N12 gives Ta_Hf in ordered Hf0.5Ti1.5Al (No. 164) (1 in 6) (remark: doubtful: it includes the strain energy of another functional's geometry) a substitution energy E_sub of 0.27 eV.

r2SCAN+SOC predicts that Ba_Sr (9-fold site) in strontium iridium indium silicide Sr2Ir2InSi (No. 99) (1 in 8) has a substitution energy E_sub of 0.22 eV.